LAK on r2SCAN geometries run on AlP (F-43m) with Ge on 3.12% of the P sites (7.6×10²⁰ cm⁻³), periodic array of neutral dopants, at the undoped r2SCAN lattice, site symmetry -43m, no spin-orbit coupling (remark: not checked against measurements; another form is close in energy, and other methods may prefer it; its carriers are neither clearly free nor bound; the valence band edge is ill-defined) finished: calculated average energy above Ev of the dopant-induced gap band in the minority-spin channel = 0.31 eV, calculated minority-spin in-gap impurity band minimum (energy above the VBM) = 0.06 eV, calculated top of the minority-spin in-gap impurity band relative to the VBM = 0.48 eV, degree of filling of the minority-spin dopant band in the forbidden gap = 67 %, Ge-projected weight of the in-gap impurity band (minority spin) = 32 %, degree of localisation of the minority-spin in-gap impurity band on the atoms neighbouring Ge = 18 %